DFT results

rev-vdW-DF2 predicts that atomic O adsorbed on clean Pt(111) (coverage 0.94 per nm²) has a length of the shortest adsorbate-to-surface O-Pt bond of 2.04 Å.